Calculated properties

Compound; Case; Method; Remark; Result
amorphous Si3N4 with 4.3 × 10¹⁴ F/cm² and 4.3 × 10¹⁴ NH/cm²; inhibitor layer of butanethiol (bound by BuSH → C4H9S* + H*, opening a bond of the surface), 1.16 nm² cell; optB88-vdW//r²SCAN+rVV10; "r2SCAN+rVV10 missed its lab check on layers' densities and losses; one patch of a glass that a learned potential made; sensitive to the site; the slab has a lower form; this layer may not form"; θ_sat, until sites run out or further molecules gain over 1.1 eV less than the first 1.7 molecules per nm²
bare W(110); "reaction C6H6N* + H2O → aniline + OH* at a full inhibitor layer of aniline (bound by aniline → C6H6N* + ½ H2; 2.0 per nm²), 1.48 nm² cell"; RPBE//r²SCAN+rVV10; r2SCAN+rVV10 missed its lab check on layers' densities and losses; "ΔE_rxn (separated reactants → adsorbed products) -0.37 eV; E(separated products) − E(separated reactants) -0.18 eV; gaseous product desorption energy 0.19 eV"
wurtzite gallium nitride; Ga monovacancy, net spin 1 μB at charge -2 and 0 μB at charge -3; DD-r²SCAN + one-dimensional multiphonon theory with HSE06 coupling; such values missed their lab check badly, and real capture can be far faster; direct non-radiative multiphonon capture cross-section for electrons at room temperature, defect initially in charge state -2 8.1e-21 cm²
O vacancy in amorphous In–Ga–O with a cation ratio In:Ga of 1:1; 32 sampled sites that can trap electrons, Fermi level at the conduction band minimum; r2SCAN; "a learned potential made the glass; not checked against measurements"; "share of sites most stable in charge state +2 88 %; share of sites most stable in charge state 0 12 %"
amorphous InGaZnO4 quenched at 270 K/ps; "Ga atom (bonded to 4 O; 3.20 Å from the defect) at interstitial H (charge -1; as H on metal; nearest metals Zn at 1.7 Å, In at 1.9 Å, Zn at 2.6 Å, Ga at 2.8 Å and Ga at 3.0 Å)"; r2SCAN; "such values missed their lab check; a learned potential made the glass; usually not the lowest form at this charge"; "⁷¹Ga quadrupolar coupling constant C_Q 6.9 MHz; quadrupole asymmetry parameter η 0.44"
Pt(MeCp)Me3 adsorbed on bare Ru(0001); coverage 0.99 per nm², reacted: split into PtC2H6 (on Ru), C6H7 (on Ru) and CH3 (on Ru), 6 Pt-C bonds opened; rev-vdW-DF2; "the same calculation in r2SCAN+rVV10 missed its lab check; other products may be lower"; reactive adsorption energy from the gas (negative if exothermic) -4.63 eV
amorphous SiO2 with 4.1 OH per 100 Å² of surface; Si2H6 adsorbed, 1.45 nm² cell; transition-state theory on r²SCAN+rVV10; "not checked against measurements; one patch of a glass that a learned potential made; the slab has a lower form"; "Arrhenius parameter Ea of molecular desorption at 250 °C 0.39 eV; log10(A_des / s⁻¹) for molecular desorption at 250 °C 15.4; lg(k_des/s⁻¹), molecular desorption, T = 150 °C 10.7; lg(k_des/s⁻¹), molecular desorption, T = 250 °C 11.6; lg(k_des/s⁻¹), molecular desorption, T = 350 °C 12.2; lg(k_des/s⁻¹), molecular desorption, T = 450 °C 12.6"
dissociation of adsorbed CH2CHCHCH into adsorbed CH2CHCHC and H on Rh(111); -; r²SCAN+rVV10//rev-vdW-DF2; "the same calculation in rev-vdW-DF2 missed its lab check; the slab's lower magnetic state isn't used"; Ea from the adsorbed reactant 0.33 eV